Computed values

La2I5 (P21/m, #11)
functional: r2SCAN+rVV10
minimum La–I interatomic distance: 3.21 Å

La2InSn (Imma)
functional: r²SCAN
La 5d projected DOS at the Fermi level (states/eV per La atom): 0.71
La 4f projected DOS at the Fermi level (states/eV per La atom): 0.095
In 5s projected DOS at the Fermi level (states/eV per In atom): 0.034
In 5p projected DOS at the Fermi level (states/eV per In atom): 0.44
Sn 5s projected DOS at the Fermi level (states/eV per Sn atom): 0.021
Sn 5p projected DOS at the Fermi level (states/eV per Sn atom): 0.16

LiAc2NpS5 (Cmc21, #36)
functional: r²SCAN
electric field gradient (EFG) Vzz at lithium nuclei: 0.145 ×10²¹ V/m²
asymmetry parameter of the electric field gradient at Li: 0.34
magnitude of CQ(Li): 0.141 MHz
highest-frequency Li NQR line: 0.072 MHz

Sr2CdO2Br2 (C2/m)
functional: r2SCAN shifted to the HSE06 gap
energy at which direct absorption first reaches 1 per micrometre: 4.74 eV
calculated E_onset − Eg: 0.28 eV
energy at which direct absorption first reaches 10 per micrometre: 5.46 eV
α_dir(589 nm): 0.00 per μm
theoretical maximum power conversion efficiency of a 0.5 μm thick solar cell from direct absorption: 0.0 %

GdZnAsO (P4/nmm)
functional: r²SCAN
hole effective mass in the ab plane: 0.29 m_e
mh* (∥ c): 1.9 m_e

Na6SbP (P-6m2, #187)
functional: HSE06
calculated direct gap Eg^dir: 0.86 eV
calculated energy gap including spin-orbit interaction: 0.67 eV
calculated lowest direct bandgap including spin-orbit interaction: 0.67 eV

Pd2Ag2Al (I4/mmm, #139)
functional: r²SCAN
real permittivity ε′ at 633 nm: -9.4
ε″(633 nm): 10

Hf2V2C3 (C2/m, #12)
functional: r²SCAN
reflectance (λ = 450 nm): 40 %
reflectance (λ = 550 nm): 46 %
reflectance (λ = 633 nm): 53 %
reflectance (λ = 650 nm): 53 %

Au8Ge (I4/mmm, #139)
functional: r²SCAN
minimum Au–Ge interatomic distance: 2.90 Å
shortest Au–Au distance: 2.91 Å

ScHfZr2 (R3m, #160)
functional: r²SCAN
hyperbolic window width: 0.00 eV
average interband contribution to Im(ε) in the 800–2500 nm range: 45

PbAsO2F (Cmcm, #63)
functional: HSE06
calculated direct gap Eg^dir: 3.23 eV
calculated energy gap including spin-orbit interaction: 2.96 eV
calculated lowest direct bandgap including spin-orbit interaction: 2.96 eV

YRu2P2 (I4/mmm, #139)
functional: r²SCAN
electric field gradient (EFG) Vzz at yttrium nuclei: -3.94 ×10²¹ V/m²
asymmetry parameter of the electric field gradient at Y: 0.00
electric field gradient (EFG) Vzz at ruthenium nuclei: 0.31 ×10²¹ V/m²
asymmetry parameter of the electric field gradient at Ru: 0.00
magnitude of CQ(Ru): 3.44 MHz
highest-frequency Ru NQR line: 1.03 MHz

La2PdGa8 (P4/mmm, #123)
functional: r²SCAN
N(EF): 0.39 per eV per atom

BaYSn3 (Cmcm, #63)
functional: r²SCAN
ρλ product along the least favorable axis: 64.5 ×10⁻¹⁶ Ω m²

CsCeHgTe3 (Cmcm)
functional: r2SCAN+rVV10
formation enthalpy: -1.22 eV/atom

WFe2Rh5 (I4/mmm)
functional: r²SCAN
Fe-projected spin moment magnitude from a calculation with spin-orbit coupling: 3.26 Bohr magnetons

KAuNpSe3 (Cmcm, #63)
functional: r2SCAN+rVV10 shifted to the HSE06 gap
zero-frequency electronic refractive index: 2.70
high-frequency dielectric constant: 7.30
real part of the complex refractive index at 589 nm: 3.21
long-wavelength Δn: 0.416
optical anisotropy Δn (589 nm): 0.749
energy at which direct absorption first reaches 1 per micrometre: 1.81 eV

Cu3Ag (Pmmm)
functional: r²SCAN
remark: metallic, and in good metals electrons carry most of the heat
κe (Wiedemann–Franz, 300 K): 320 W/m·K
Pugh's ratio B/G: 3.64
P-wave velocity VP: 4.49 km s⁻¹
speed of sound (transverse waves): 2.01 km s⁻¹
average acoustic velocity: 2.27 km s⁻¹
Debye temperature: 288 K
minimum lattice thermal conductivity: 0.86 W/m·K

La3Ir4P4 (Immm)
functional: r²SCAN
average Bader charge of La: 1.61 e
average Bader charge of Ir: -0.71 e
average Bader charge of P: -0.50 e

YNiPt (P-62m, #189)
functional: r²SCAN
average Bader charge of Y: 1.71 e
average Bader charge of Ni: -0.49 e
average Bader charge of Pt: -1.22 e

Y2W2O9 (P-1)
functional: r²SCAN
hull distance: 42 meV/atom
E_coh per atom: 6.81 eV/atom
density ρ: 7.16 g/cc
spin-orbit-corrected formation energy per atom: -2.973 eV/atom

Eu5Ru2O12 (C2/m)
functional: r²SCAN
second-order elastic constant C11: 265 GPa
second-order elastic constant C12: 84.7 GPa
second-order elastic constant C13: 110 GPa
second-order elastic constant C22: 240 GPa
second-order elastic constant C23: 99.6 GPa
second-order elastic constant C33: 218 GPa

Ba2Pd4AuSb3 (P-4m2, #115)
functional: r²SCAN
mean Bader basin volume V_Bader of Ba: 25.6 Å3
mean Bader basin volume V_Bader of Pd: 21.8 Å3
mean Bader basin volume V_Bader of Au: 23.9 Å3
mean Bader basin volume V_Bader of Sb: 25.8 Å3

LaPtGa2 (Cmcm, #63)
functional: r²SCAN
imaginary part of the interband dielectric function at 0.5 eV: 69
imaginary part of the interband dielectric function at 0.75 eV: 51
imaginary part of the interband dielectric function at 1 eV: 35
imaginary part of the interband dielectric function at 1.25 eV: 31
imaginary part of the interband dielectric function at 1.5 eV: 21
imaginary part of the interband dielectric function at 2 eV: 12

CaCu2Ga (P63/mmc)
functional: r²SCAN
bare plasma frequency ωpl: 6.34 eV
root mean square (RMS) electron velocity on the Fermi surface: 8.87 ×10⁵ m/s
resistivity–mean free path product (ρλ): 11.5 ×10⁻¹⁶ Ω m²
minimum plasma energy ħω_p: 3.29 eV
ωp,max: 7.41 eV
ρλ product along the best axis: 8.73 ×10⁻¹⁶ Ω m²

NaDyIn2Cl6 (R3, #146)
functional: r2SCAN+rVV10
electron mass m* in the basal (ab) plane: 1.3 m_e
electron effective mass me* along the c direction: 0.48 m_e

Sc12MgAl3 (P4/mmm, #123)
functional: r²SCAN
Sc 3d projected DOS at the Fermi level (states/eV per Sc atom): 0.95
Al 3p projected DOS at the Fermi level (states/eV per Al atom): 0.18

Sr2MgWO6 (C2/m)
functional: r²SCAN
dE_g/dP: 9.6 meV/GPa
calculated change in band gap per unit volumetric strain: -1.39 eV
calculated direct band gap deformation potential ∂Eg,dir/∂ln V: -1.42 eV
B: 144 GPa

VF3·3H2O (R3m, #160)
functional: r2SCAN+U+rVV10
formation enthalpy: -1.75 eV/atom

IrInH6 (C2, #5)
functional: HSE06
calculated direct gap Eg^dir: 4.65 eV
calculated energy gap including spin-orbit interaction: 3.36 eV
calculated lowest direct bandgap including spin-orbit interaction: 4.47 eV

Sc3AsTe2 (C2/m)
functional: r²SCAN
bulk modulus K: 72 GPa

GaTiSnCl6 (C2, #5)
functional: r2SCAN+U+rVV10
conduction-band effective mass at 18° from the a axis: 6.7 m_e
effective electron mass at 18° to the ab-plane normal: 15 m_e
electron effective mass along the b axis: 23 m_e